Computed values

## rhombohedral As8Sn2Sr4Th3 (#166)
r²SCAN+rVV10 results
area-weighted mean surface energy from the Wulff construction: 0.57 J/m2
dominant facet family's share of the equilibrium crystal shape (ECS) area: 59 %
equilibrium crystal shape (ECS) flatness: 2.13
elongation of the equilibrium crystal shape: 1
sphericity (Wulff construction): 0.77
energy of formation of a 5 nm nanocrystal: -1.170 eV per atom

## monoclinic As4K5 (#14)
r²SCAN+rVV10 results
area-weighted mean surface energy from the Wulff construction: 0.24 J/m2
dominant facet family's share of the equilibrium crystal shape (ECS) area: 23 %
equilibrium crystal shape (ECS) flatness: 1.3
elongation of the equilibrium crystal shape: 1.16
sphericity (Wulff construction): 0.90
energy of formation of a 5 nm nanocrystal: -0.406 eV per atom

## cubic Zn4Zr5 (#229)
r²SCAN results
area-weighted mean surface energy from the Wulff construction: 1.75 J/m2
equilibrium crystal shape (ECS) flatness: 1
elongation of the equilibrium crystal shape: 1
sphericity (Wulff construction): 0.96
energy of formation of a 5 nm nanocrystal: 0.027 eV per atom

## orthorhombic Bi2Ca7O6Si (#63)
r²SCAN results
area-weighted mean surface energy from the Wulff construction: 0.71 J/m2
dominant facet family's share of the equilibrium crystal shape (ECS) area: 48 %
equilibrium crystal shape (ECS) flatness: 1.94
elongation of the equilibrium crystal shape: 1.03
sphericity (Wulff construction): 0.82
energy of formation of a 5 nm nanocrystal: -2.457 eV per atom

## tetragonal silver indium ditelluride (#115), face: (0 0 1)
r²SCAN+rVV10 results
area-weighted mean surface energy from the Wulff construction: 0.38 J/m2
equilibrium crystal shape (ECS) flatness: 1.46
elongation of the equilibrium crystal shape: 1
sphericity (Wulff construction): 0.90
energy of formation of a 5 nm nanocrystal: -0.209 eV per atom
{001} Wulff area fraction: 19 %

## vanadium(IV) oxide(M1)
r²SCAN results
area-weighted mean surface energy from the Wulff construction: 0.41 J/m2
dominant facet family's share of the equilibrium crystal shape (ECS) area: 84 %
equilibrium crystal shape (ECS) flatness: 1.06
elongation of the equilibrium crystal shape: 3.19
sphericity (Wulff construction): 0.72
energy of formation of a 5 nm nanocrystal: -2.582 eV per atom

## RaNb2O6 (Fd-3m)
r²SCAN results
area-weighted mean surface energy from the Wulff construction: 0.66 J/m2
dominant facet family's share of the equilibrium crystal shape (ECS) area: 67 %
equilibrium crystal shape (ECS) flatness: 1
elongation of the equilibrium crystal shape: 1
sphericity (Wulff construction): 0.96
energy of formation of a 5 nm nanocrystal: -2.918 eV per atom

## orthorhombic Cs2MnSe2 (#72)
r²SCAN+rVV10 results
area-weighted mean surface energy from the Wulff construction: 0.30 J/m2
dominant facet family's share of the equilibrium crystal shape (ECS) area: 35 %
equilibrium crystal shape (ECS) flatness: 1.17
elongation of the equilibrium crystal shape: 1.76
sphericity (Wulff construction): 0.87
energy of formation of a 5 nm nanocrystal: -1.225 eV per atom

## orthorhombic INaS5Zn5 (#29)
r²SCAN+rVV10 results
area-weighted mean surface energy from the Wulff construction: 0.39 J/m2
dominant facet family's share of the equilibrium crystal shape (ECS) area: 58 %
equilibrium crystal shape (ECS) flatness: 2.25
energy of formation of a 5 nm nanocrystal: -0.936 eV per atom

## trigonal CsLiNaSb (#164)
r²SCAN+rVV10 results
area-weighted mean surface energy from the Wulff construction: 0.17 J/m2
dominant facet family's share of the equilibrium crystal shape (ECS) area: 61 %
equilibrium crystal shape (ECS) flatness: 3.21
elongation of the equilibrium crystal shape: 1
energy of formation of a 5 nm nanocrystal: -0.532 eV per atom

## cubic Ge6Pd20Sc3 (#225)
r²SCAN results
area-weighted mean surface energy from the Wulff construction: 1.24 J/m2
equilibrium crystal shape (ECS) flatness: 1
elongation of the equilibrium crystal shape: 1
sphericity (Wulff construction): 0.92
energy of formation of a 5 nm nanocrystal: -0.454 eV per atom

## tetragonal Al3CoIr2 (#123)
r²SCAN results
area-weighted mean surface energy from the Wulff construction: 2.26 J/m2
equilibrium crystal shape (ECS) flatness: 1.01
elongation of the equilibrium crystal shape: 1
sphericity (Wulff construction): 0.92
energy of formation of a 5 nm nanocrystal: -0.650 eV per atom

## monoclinic CsLi2O12Si4Ta (#5)
r²SCAN results
area-weighted mean surface energy from the Wulff construction: 0.57 J/m2
dominant facet family's share of the equilibrium crystal shape (ECS) area: 64 %

## KGe4Nb16Te16 (P4/m)
r²SCAN+rVV10 results
area-weighted mean surface energy from the Wulff construction: 0.19 J/m2
dominant facet family's share of the equilibrium crystal shape (ECS) area: 64 %
equilibrium crystal shape (ECS) flatness: 1
elongation of the equilibrium crystal shape: 7.53
energy of formation of a 5 nm nanocrystal: -0.547 eV per atom

## BaAg (Cmcm)
r²SCAN+rVV10 results
area-weighted mean surface energy from the Wulff construction: 0.53 J/m2
dominant facet family's share of the equilibrium crystal shape (ECS) area: 40 %
equilibrium crystal shape (ECS) flatness: 1.3
elongation of the equilibrium crystal shape: 1.01
sphericity (Wulff construction): 0.91
energy of formation of a 5 nm nanocrystal: -0.082 eV per atom

## tetragonal MgRb2S4Sn (#121)
r²SCAN+rVV10 results
area-weighted mean surface energy from the Wulff construction: 0.40 J/m2
dominant facet family's share of the equilibrium crystal shape (ECS) area: 50 %
equilibrium crystal shape (ECS) flatness: 1
elongation of the equilibrium crystal shape: 2.07
sphericity (Wulff construction): 0.86
energy of formation of a 5 nm nanocrystal: -1.159 eV per atom

## trigonal O7Si4Te (#164)
r²SCAN results
remark: with most of the surface rearranged
area-weighted mean surface energy from the Wulff construction: 0.48 J/m2
dominant facet family's share of the equilibrium crystal shape (ECS) area: 70 %
equilibrium crystal shape (ECS) flatness: 1
elongation of the equilibrium crystal shape: 1.72
sphericity (Wulff construction): 0.87
energy of formation of a 5 nm nanocrystal: -2.470 eV per atom

## orthorhombic aluminum trifluoride (#59)
r²SCAN results
remark: with most of the surface rearranged
area-weighted mean surface energy from the Wulff construction: 0.73 J/m2
dominant facet family's share of the equilibrium crystal shape (ECS) area: 29 %
equilibrium crystal shape (ECS) flatness: 1.25
elongation of the equilibrium crystal shape: 1.54
sphericity (Wulff construction): 0.88
energy of formation of a 5 nm nanocrystal: -3.756 eV per atom

## scheelite-type lutetium vanadate (#88)
PBEsol results
area-weighted mean surface energy from the Wulff construction: 0.94 J/m2
dominant facet family's share of the equilibrium crystal shape (ECS) area: 25 %
equilibrium crystal shape (ECS) flatness: 1.29
elongation of the equilibrium crystal shape: 1
sphericity (Wulff construction): 0.94
energy of formation of a 5 nm nanocrystal: -2.934 eV per atom

## chalcopyrite silver aluminum diselenide (#122)
r²SCAN+rVV10 results
area-weighted mean surface energy from the Wulff construction: 0.55 J/m2
dominant facet family's share of the equilibrium crystal shape (ECS) area: 49 %
equilibrium crystal shape (ECS) flatness: 1
elongation of the equilibrium crystal shape: 1.19
sphericity (Wulff construction): 0.92
energy of formation of a 5 nm nanocrystal: -0.605 eV per atom

## Cs2ZnInBi2 (Ibam)
r²SCAN+rVV10 results
area-weighted mean surface energy from the Wulff construction: 0.25 J/m2
dominant facet family's share of the equilibrium crystal shape (ECS) area: 48 %
equilibrium crystal shape (ECS) flatness: 1.93
elongation of the equilibrium crystal shape: 1.06
sphericity (Wulff construction): 0.83
energy of formation of a 5 nm nanocrystal: -0.310 eV per atom

## rhombohedral C2TiZr (#166)
r²SCAN results
area-weighted mean surface energy from the Wulff construction: 1.67 J/m2
equilibrium crystal shape (ECS) flatness: 1.01
elongation of the equilibrium crystal shape: 1
sphericity (Wulff construction): 0.81
energy of formation of a 5 nm nanocrystal: -0.747 eV per atom

## cubic CaInLiPt (#216)
r²SCAN results
area-weighted mean surface energy from the Wulff construction: 0.61 J/m2
equilibrium crystal shape (ECS) flatness: 1
elongation of the equilibrium crystal shape: 1
sphericity (Wulff construction): 0.93
energy of formation of a 5 nm nanocrystal: -0.589 eV per atom

## hexagonal Cr9S14 (#175)
r²SCAN results
area-weighted mean surface energy from the Wulff construction: 0.51 J/m2
dominant facet family's share of the equilibrium crystal shape (ECS) area: 55 %
equilibrium crystal shape (ECS) flatness: 1
elongation of the equilibrium crystal shape: 1.51
sphericity (Wulff construction): 0.92
energy of formation of a 5 nm nanocrystal: -0.847 eV per atom